{"formula": "Al6N4AsP", "sg": "Cm", "xc": "DFT-r2SCAN", "mean atomic volume [A^3/atom]": 13.2}
{"formula": "Y2SnN", "sg": "R-3m", "case": "(11-20)-oriented surface, film 3.5 angstroms in thickness", "xc": "DFT-r2SCAN", "mean density of states in a window of roughly ±0.2 eV centred on E_F [states/eV per atom]": 0.447}